Simulation summary

| Formula | Symmetry | Functional | Remark | Result |
|---|---|---|---|---|
| GdLuO3 | #32 | Boltzmann equation in r2SCAN | without scattering by spins | max/min LTC anisotropy at 300 K (DFT-r2SCAN + BTE) 1.00; r2SCAN BTE phonon thermal conductivity κph in the direction of poorest heat conduction at 300 K 10.05 W/m·K; Tr(κL)/3 (r2SCAN, T = 300 K) 10.1 W/m·K |
| VS3 | #11 | Boltzmann equation in r2SCAN+rVV10 | without scattering by spins | max/min LTC anisotropy at 300 K (DFT-r2SCAN + BTE) 10.54; r2SCAN BTE phonon thermal conductivity κph in the direction of poorest heat conduction at 300 K 1.25 W/m·K; r²SCAN+rVV10 κl,avg at T = 300 K 7.9 W/m·K |
| MgCo2O4 | #160 | Boltzmann equation in r2SCAN | without scattering by electrons or spins | max/min LTC anisotropy at 300 K (DFT-r2SCAN + BTE) 1.09; r2SCAN BTE phonon thermal conductivity κph in the direction of poorest heat conduction at 300 K 27.49 W/m·K; directionally averaged lattice thermal conductivity κL at 300 K from the r2SCAN phonon BTE 29.13 W/m·K |